First-principles data

crystal & symmetry & system & theory & remark & result \\
\hline
Mg$_{2}$RhAl$_{4}$Ge$_{2}$ & C2/m & substitutional Sn on the Al site (SnAl), 1/16 substitution & PET-OMAD-S (machine-learned potential) & - & substitution energy E$_{sub}$ 0.91 eV \\
TaMo$_{2}$B$_{2}$ & P4/mbm & (100) surface, film 12.1 angstroms in thickness & v2-sregTM & - & electronic density of states near the Fermi level (within about 0.2 eV) 0.481 states/eV per atom \\
Cu$_{7}$GaAl$_{4}$ & P$\bar{1}$ & - & r2SCAN & - & unit-cell parameter a 4.643 Å; cell parameter along the b axis 5.182 Å; c lattice constant 6.505 Å \\
D022 TiAl$_{3}$ & - & substitutional Zr on the Al site (ZrAl) (site 1 of 2), 1/27 substitution & r2SCAN & - & substitution energy E$_{sub}$ 0.48 eV \\
In$_{4}$AlP$_{3}$As$_{2}$ & Cm & substitutional Si on the As site (SiAs), 1/6 substitution & rVV10 & doubtful: it includes the strain energy of another functional's geometry & substitution energy E$_{sub}$ 1.52 eV \\
Pb3Zn2S5 & C2/m & - & HSE06 & - & closest atom–atom distance 2.238 Å \\
Ta$_{8}$NiPt$_{3}$ & P422 & - & PBEsol & - & longitudinal sound speed in the polycrystalline material 4.749 km/s; polycrystalline transverse sound velocity 2.473 km/s; Debye temperature Θ$_{D}$ from the average sound velocity 321.7 K \\
zinc blende HgTe & - & - & SCAN+rVV10 & - & calculated energy separation between the highest filled and lowest empty states 0.000 eV \\
CaLaRh$_{4}$In$_{2}$ & P$\bar{6}$m2 & neutral antisite La on the In sublattice (LaIn), 32-atom supercell & MS-B86bl & - & electronic density of states near the Fermi level (within about 0.4 eV) 0.698 states/eV per atom \\
Cs$_{2}$Pt$_{3}$S$_{4}$ & Fmmm & - & PBEsol & - & Hill shear modulus 9.71 GPa; Hill-averaged Young's modulus 25.75 GPa; VRH Poisson's ratio 0.327; longitudinal sound speed in the polycrystalline material 2.346 km/s; polycrystalline transverse sound velocity 1.191 km/s; Debye temperature Θ$_{D}$ from the average sound velocity 133.5 K \\
TaIr & - & (101) film, about 11 Å thick ({210} on the underlying cubic axes), with Co for the outermost Ir & LDA & - & vacuum work function 4.38 eV \\
Cu2CdGeSe2Te2 & Fmm2 & Bi substituting for Te, 1 in 8 & vdW-DF3-opt2 & - & electronic density of states near the Fermi level (within about 0.4 eV) 0.215 states/eV per atom \\
AgPd5Al & P1 & - & PBEsol & - & E$_{f}$ -0.36 eV atom⁻¹ \\
BaPtZn4 & Pmma & neutral Ba vacancy, 24-atom cell, from the pure elements & r2SCAN & - & defect formation energy 2.82 eV \\
W3Mo3Ni2 & P4mm & neutral Ni-on-Mo antisite (next to 6 Mo, 4 Ni and 2 W), 32-atom cell & LDA & - & electronic density of states near the Fermi level (within about 0.4 eV) 0.861 states/eV per atom \\
InAl$_{3}$N$_{4}$ & P2$_{1}$ & substitutional C on the N site (CN) (site 1 of 4), 1/16 substitution & LDA & - & total magnetic moment per cell 1 μB; highest spin moment of any atom 0.530 μB \\
TiNb$_{2}$ & I4/mmm & neutral antisite Nb on the Ti sublattice (NbTi), 27-atom supercell & r2SCAN & doubtful: the result may have an error that comes from the set-up or the analysis & average outward displacement of the defect's nearest neighbors 0.004 Å \\
MnIrCl$_{6}$ & C2 & 2D sheet, 2-layer slab & rev-vdW-DF2 & doubtful: the gap is so narrow that the bands may be crossed or inverted & calculated band gap E$_{g}$ 0.06 eV \\
thortveitite-type In$_{2}$Si$_{2}$O$_{7}$ & - & substitutional Ge on the In site (GeIn), 1/6 substitution & HISS & - & calculated widest band gap in the vicinity of the Fermi level 3.088 eV; calculated energy separation between the highest filled and lowest empty states 1.814 eV; total magnetic moment per cell 1 μB; highest spin moment of any atom 0.293 μB \\
half-Heusler LiZnAs & F-43m & (110) surface, 12.5 Å film & HSE06 & - & ionization energy 4.38 eV \\
GaBNP & C2/m & sheet, 5 layers & r²SCAN+D3(BJ) & - & average nearest-neighbor distance 1.651 Å; out-of-plane distance between the outermost atoms 27.51 Å; mean spacing of neighbouring layers 6.045 Å \\
VIr$_{5}$ & Cmmm & (100) surface, film 5.7 angstroms in thickness & r2SCAN & - & electronic density of states near the Fermi level (within about 0.2 eV) 1.172 states/eV per atom \\
La2Au & Pnma & (001) surface, 14.1 Å film & HSE06 & doubtful: it includes the strain energy of another functional's geometry & E$_{surf}$ 0.82 J/m^2 \\
Co3Pd2 & P-6m2 & Fe substituting for Co (site 1 of 4), 16.7% Fe & HSE03 & - & electronic density of states near the Fermi level (within about 0.4 eV) 0.429 states/eV per atom; spin polarization near E$_{F}$ -44.93 %; total magnetic moment per cell 14.22 μB; highest spin moment of any atom 3.196 μB \\